Simulation summary

Cd3PI3 (Pmm2) | r²SCAN+rVV10 | computed band gap: 1.8 eV
rhombohedral Li3Al2 (#166) | rev-vdW-DF2 | computed band gap: 0.0 eV
rhombohedral Hg3(SO4)S2 (#160) | HSE06 | computed band gap: 3.7 eV
tetragonal Li2HgO2 (#139) | HSE06 | computed band gap: 4.0 eV
trigonal Ca2InTe2I3 (#156) | HSE06 | computed band gap: 1.4 eV
orthorhombic Pb2GaNbO6 (#38), start: r²SCAN | GW (G0W0 from r²SCAN) | computed band gap: 3.7 eV
monoclinic CsTlF2 (#15) | HSE06 | computed band gap: 4.6 eV
cubic NaHfReH6 (#216) | HSE06 | computed band gap: 3.3 eV